First-principles data

We ran HSE06 on r²SCAN geometries on an In atom (bonded to 5 O at 2.05 to 2.19 Å) in a-InGaZnO₄ at a low density of 5.24 g/cm³ (defect-free, melt-quenched sample 4) (remark: such values missed their lab check, which had only other elements; a learned potential made the glass) and found that its ¹¹⁵In nuclear quadrupole coupling constant (C_Q) is 174 MHz.